Crystal  Space group  System  Method  Remark  ΔE_sub [eV]
monoclinic CsCdInP2  C2/m, no. 12  P-site S (S_P) (3-fold site), site fraction 1/12  LDA  doubtful: it includes the strain energy of another functional's geometry  -0.86